Computed values

Task: estimate the PET-MAD-S 1.6 (machine-learned potential) result for ZnCd5Se5Te (Cm, No. 8).
Answer: E_form -0.74 eV atom⁻¹

Task: estimate the PBEsol result for InGa3O6 (R-3) (R-3 order with 12% unlike pairs).
Answer: E_form -1.86 eV atom⁻¹

Task: estimate the GLLB-SC result for ScInYGaN4 (P2/m, No. 10) (under uniaxial strain of +0.8% in the [100] direction).
Answer: harmonic average of the effective mass of holes over crystal directions 0.556 m_0

Q: What does SevenNet-0 (machine-learned potential) give for Li3Co2AgO6 (C2/m, No. 12) (remark: without LO-TO splitting)?
A: The highest Γ-point phonon frequency is 483 cm^-1.

Task: estimate the r2SCAN result for Mn3P4O6F6 (I-43m, No. 217).
Answer: maximum site-projected spin moment 4.600 μ_B

Q: What does r2SCAN give for a sheet of WReS3Te (remark: doubtful)?
A: The E_vac − EF is 4.32 eV.

Q: What does rev-vdW-DF2 give for Hg5SeTe4 (I4/mmm, No. 139)?
A: The C33 is 77.49 GPa, the C44 is 13.36 GPa, the Poisson's ratio (Hill) is 0.329, the longitudinal sound speed in the polycrystalline material is 2.829 km/s, the S-wave velocity of the polycrystalline material is 1.427 km/s and the Debye temperature from elastic constants is 156.4 K.

Q: What does HSE06@PBE give for Mo4S3Se2Te3 (Pm, No. 6) (+3% (001) biaxial strain, out-of-plane dimension fixed)?
A: The theoretical Eg (direct) is 1.407 eV.

Task: estimate the PET-MAD-S 1.6 (machine-learned potential) result for Ga5InAs6 (P3m1, No. 156).
Answer: V/N 23.8 Å³ per atom

Q: What does r2SCAN give for Zr3TiZn8 (R3m, No. 160) (under uniaxial strain of +0.75% in the [0001] direction)?
A: The avg. transverse strain εT is -0.206 %.

Q: What does PET-OMat-S (machine-learned potential) give for MnPtNi6 (P4/mmm)?
A: The C44 is 116.5 GPa.

Q: What does r2SCAN give for SnGeSe2 (P4/mmm, No. 123)?
A: The ρ is 5.841 g/cm³, the ⟨dNN⟩ is 2.916 Å, the unit-cell edge length a is 4.126 Å, the c-axis length is 5.833 Å and the average Se-site bond length (6 nearest neighbors) is 2.917 Å.